Computed values

At the r2SCAN+rVV10 level, the reaction Ru(tmm)(CO)3 → C7H5O3Ru* + H* (by C-H scission; Ru(tmm)(CO)3 = tricarbonyl(trimethylenemethane)ruthenium) at a full inhibitor layer of butanethiol (bound by BuSH → C4H9S* + ½ H2; 6.1 per nm²), less one molecule per cell, on pristine Co(0001) (1.47 nm² cell) shows a Bader charge of the reacting Co atom at the transition state of 0.09 e, a Bader charge of the reacting C atom at the transition state of -0.41 e and a Bader charge of the reacting H atom at the transition state of -0.10 e.